amorphous InGaZnO4 (cooled at 3 K/ps), In atom (neighbours O at 2.14, 2.18, 2.19, 2.23, 2.24 and 2.35 Å; nearest metal Ga at 2.96 Å; 4.55 Å from the defect) at interstitial H (charge 0; as H on metal; nearest metals Zn at 1.8 Å, Zn at 1.9 Å, In at 2.5 Å, Ga at 2.8 Å and Zn at 3.4 Å)
functional: r2SCAN
remark: a learned potential made the glass; the structure isn't a minimum in HSE06; this form is never the stable one in HSE06
net s spin on the atom (in its PAW sphere): -0.001 electrons
net p spin on the atom (in its PAW sphere): 0.000 electrons
net d spin on the atom (in its PAW sphere): 0.001 electrons